First-principles data

| formula | symmetry | system | theory | remark | result |
|---|---|---|---|---|---|
| Bi1 S6 Sb3 | P21/m | plane: (0 0 1), donors: 5, acceptors: 5, bias: 0.3, permittivity: 12 | Kwant, on bands from HSE06 with spin-orbit coupling | with a chosen permittivity of 12 | tunnel current density J_tun at a reverse voltage of 0.3 V -0.16 log₁₀ of A/cm² |
| Mg2 O4 Pt1 | Imma | plane: (1 0 0), donors: 5, acceptors: 5, bias: 0.3, permittivity: 2 | Kwant, on bands from HSE06 with spin-orbit coupling | with a chosen permittivity of 2 | tunnel current density J_tun at a reverse voltage of 0.3 V -1.8 log₁₀ of A/cm² |
| Ge1 In1 Se3 | P-31m | plane: (1 0 0), donors: 10, acceptors: 10, bias: 0.3, permittivity: 4.25 | Kwant, on bands from HSE06 with spin-orbit coupling | for an indirect gap, without phonons, with a chosen permittivity of 4.25 | tunnel current density J_tun at a reverse voltage of 0.3 V 4.7 log₁₀ of A/cm²; zero-bias specific tunnel resistance -1.3 log₁₀ of Ω cm²; peak tunnelling current density under forward bias -0.6 log₁₀ of A/cm² |
| Cu1 O2 Rb5 S1 | P4/mmm | - | Kwant, on bands from HSE06 with spin-orbit coupling | - | tunnel current density J_tun at a reverse voltage of 0.3 V -3.4 log₁₀ of A/cm² |
| K2 Ni1 P2 | Cmcm | plane: (0 0 1), donors: 5, acceptors: 5, bias: 0.3, permittivity: 12.7 | Kwant, on bands from r2SCAN with spin-orbit coupling | with a chosen permittivity of 12.7 | tunnel current density J_tun at a reverse voltage of 0.3 V 1.56 log₁₀ of A/cm² |
| kyawthuite (BiSbO4) | C2/c | - | Kwant, on bands from HSE06 with spin-orbit coupling | or less, for an indirect gap, without phonons | tunnel current density J_tun at a reverse voltage of 0.3 V -6 log₁₀ of A/cm² |
| Se3 Sr1 | Pc | plane: (1 0 -1), donors: 10, acceptors: 10, bias: 0.3, permittivity: 13.6 | Kwant, on bands from HSE06 with spin-orbit coupling | with a chosen permittivity of 13.6 | tunnel current density J_tun at a reverse voltage of 0.3 V 5.6 log₁₀ of A/cm²; zero-bias specific tunnel resistance -4.6 log₁₀ of Ω cm²; peak tunnelling current density under forward bias 2.5 log₁₀ of A/cm² |
| Mg1 Mo1 N2 | P63/mmc | plane: (1 1 0), donors: 5, acceptors: 5, bias: 0.3 | Kwant, on bands from HSE06 with spin-orbit coupling | or less, for an indirect gap, without phonons | tunnel current density J_tun at a reverse voltage of 0.3 V -6 log₁₀ of A/cm²; peak tunnelling current density under forward bias -6 log₁₀ of A/cm² |